crystal	symmetry	case	theory	remark	O 1s E_B(defective) − E_B(pristine), initial state only, single atom, 3rd highest value of 3 kinds of site at 3.2 Å from the defect centre [eV]	initial-state O 1s core-level binding energy shift relative to the pristine crystal for an atom 3.2 Å from the defect center (2nd highest value among 3 inequivalent site types at that distance) [eV]	initial-state ΔE_B(O 1s), defective minus perfect crystal, for a single atom 3.2 Å from the defect centre (highest signed value of 3 site types there) [eV]	initial-state ΔBE(O 1s) vs. defect-free crystal (single atom at r = 3.3 Å from defect center) [eV]	initial-state O 1s core-level binding-energy shift relative to the perfect crystal (single atom 3.7 Å from the defect center, lower value of the 2 inequivalent sites at that distance) [eV]	O 1s BE(defective) − BE(pristine), initial state only, single atom, higher-valued of 2 kinds of site at 3.7 Å from the defect centre [eV]
monoclinic hafnium oxide	P2₁/c	yttrium at the hafnium position paired with carbon at the oxygen position (Y_Hf–C_O), O site (3 × Hf, 2.04–2.14 Å), q = +3	DFT (r2SCAN)	such values missed their lab check	0.59	0.69	1.00	0.59	0.36	0.77